Task: estimate the r²SCAN result for a dilute Mg impurity in Hf6C5N (#12).
Answer: heat of solution of Mg on Hf's site 1.26 eV, heat of solution of Mg on Hf's site at saturation 1.45 eV and change of volume by one atom of Mg on Hf's site -0.3 Å³